Simulation summary

When interstitial H near the interface of SiO₂ on the polar faces of 4H-SiC (1.5 Å into the amorphous SiO2 from interface 2, the C face, (000-1), of 4H-SiC against SiO2, bonded to 2 O at charge +1, bonded to 1 O at charge -1) is calculated with HISS (remark: one site in one model; shallow levels aren't counted; includes a wider rearrangement of the stack; the H stays a proton, with its electrons on the stack's own atoms; its depth differs with its charge), the stable charge state at the VBM of 4H-SiC is 1 e and the most stable charge state when EF lies at the CBM of 4H-SiC is -1 e.